Compound & Space group & Functional & Result \\
\hline
SrMgAu2Ge & Imm2 & r2SCAN & field gradient Vzz (Sr) 3.40 ×10²¹ V/m²; field gradient's asymmetry (Sr) 0.04; quadrupole coupling size (Sr) 25.1 MHz; highest NQR line (Sr) 4.18 MHz; field gradient Vzz (Mg) 0.41 ×10²¹ V/m²; field gradient's asymmetry (Mg) 0.70 \\
CaLaCo & Cmcm & r2SCAN & field gradient Vzz (Ca) -0.41 ×10²¹ V/m²; field gradient's asymmetry (Ca) 0.09; quadrupole coupling size (Ca) 0.402 MHz; highest NQR line (Ca) 0.086 MHz; field gradient Vzz (La) -3.06 ×10²¹ V/m²; field gradient's asymmetry (La) 0.12 \\
La2Pd4AgZn3 & P-4m2 & r2SCAN & field gradient Vzz (La) 2.66 ×10²¹ V/m²; field gradient's asymmetry (La) 0.12; quadrupole coupling size (La) 13.3 MHz; highest NQR line (La) 2.84 MHz; field gradient Vzz (Ag) 0.55 ×10²¹ V/m²; field gradient's asymmetry (Ag) 0.00 \\
Ca2Fe2Si2N & C2/m & r2SCAN & field gradient Vzz (Si) 2.84 ×10²¹ V/m²; field gradient's asymmetry (Si) 0.53; field gradient Vzz (N) -1.96 ×10²¹ V/m²; field gradient's asymmetry (N) 0.55; quadrupole coupling size (N) 0.966 MHz; highest NQR line (N) 0.857 MHz \\
Ca5NbN5 & Pbcm & r2SCAN & field gradient Vzz (Nb) -7.10 ×10²¹ V/m²; field gradient's asymmetry (Nb) 0.20; quadrupole coupling size (Nb) 55.0 MHz; highest NQR line (Nb) 9.13 MHz \\
SrLaCuSeS2 & Cmcm & r2SCAN+rVV10 & field gradient Vzz (Se) -10.2 ×10²¹ V/m²; field gradient's asymmetry (Se) 0.88; field gradient Vzz (S) 5.18 ×10²¹ V/m²; field gradient's asymmetry (S) 0.02; quadrupole coupling size (S) 8.70 MHz; highest NQR line (S) 4.35 MHz \\
V3S & P42/nbc & r2SCAN & field gradient Vzz (S) 2.09 ×10²¹ V/m²; field gradient's asymmetry (S) 0.58; quadrupole coupling size (S) 3.50 MHz; highest NQR line (S) 1.85 MHz \\
CaMgSi2 & Pnma & r2SCAN & field gradient Vzz (Ca) -1.46 ×10²¹ V/m²; field gradient's asymmetry (Ca) 0.93; quadrupole coupling size (Ca) 1.44 MHz; highest NQR line (Ca) 0.280 MHz; field gradient Vzz (Mg) 0.57 ×10²¹ V/m²; field gradient's asymmetry (Mg) 0.72 \\
C7H14F3O3STe2 & P-1 & r2SCAN+rVV10 & field gradient Vzz (S) 2.41 ×10²¹ V/m²; field gradient's asymmetry (S) 0.02; quadrupole coupling size (S) 4.04 MHz; highest NQR line (S) 2.02 MHz \\
Cs2Hg2PdCl8 & C2/m & r2SCAN+rVV10 & field gradient Vzz (Cs) -6.25 ×10²¹ V/m²; field gradient's asymmetry (Cs) 0.56; quadrupole coupling size (Cs) 0.519 MHz; highest NQR line (Cs) 0.107 MHz \\
La2GeNbN5 & Cmc21 & r2SCAN & field gradient Vzz (Ge) 9.24 ×10²¹ V/m²; field gradient's asymmetry (Ge) 0.10; quadrupole coupling size (Ge) 43.8 MHz; highest NQR line (Ge) 7.30 MHz; field gradient Vzz (Nb) 4.68 ×10²¹ V/m²; field gradient's asymmetry (Nb) 0.72 \\
GaAsO3 & Cm & r2SCAN & field gradient Vzz (Ga) 6.65 ×10²¹ V/m²; field gradient's asymmetry (Ga) 0.07; quadrupole coupling size (Ga) 27.5 MHz; highest NQR line (Ga) 13.8 MHz; field gradient Vzz (As) -28.6 ×10²¹ V/m²; field gradient's asymmetry (As) 0.07 \\
Rb2KNpF8 & I-4m2 & r2SCAN+U & field gradient Vzz (K) -0.78 ×10²¹ V/m²; field gradient's asymmetry (K) 0.10; quadrupole coupling size (K) 1.14 MHz; highest NQR line (K) 0.570 MHz; field gradient Vzz (F) 7.08 ×10²¹ V/m²; field gradient's asymmetry (F) 0.23 \\
SrRuSn3 & I4mm & r2SCAN & field gradient Vzz (Sr) 1.16 ×10²¹ V/m²; field gradient's asymmetry (Sr) 0.00; quadrupole coupling size (Sr) 8.59 MHz; highest NQR line (Sr) 1.43 MHz; field gradient Vzz (Ru) 3.04 ×10²¹ V/m²; field gradient's asymmetry (Ru) 0.00 \\
Sr2Ca2In2N & I41/amd & r2SCAN & field gradient Vzz (Sr) -17.5 ×10²¹ V/m²; field gradient's asymmetry (Sr) 0.05; quadrupole coupling size (Sr) 129 MHz; highest NQR line (Sr) 21.5 MHz; field gradient Vzz (Ca) -5.15 ×10²¹ V/m²; field gradient's asymmetry (Ca) 0.22 \\
Ag2BiInS4 & Pmn21 & r2SCAN+rVV10 & field gradient Vzz (In) -6.20 ×10²¹ V/m²; field gradient's asymmetry (In) 0.62; quadrupole coupling size (In) 116 MHz; highest NQR line (In) 18.7 MHz \\